Calculated properties

According to r2SCAN, Au2Te2Se in #12 has a lowest q = 0 optical phonon frequency ν_opt (minus sign if imaginary) of -30.85 cm^-1.